DFT results

KZnCrF6 (Imma, No. 74) / PBE+U / max. atomic spin moment m_s 2.910 μB
Al5BN6 (P3m1, No. 156), at a pressure of 7.5 GPa / DFT (PBEsol) / cell volume per atom 9.4 A^3/atom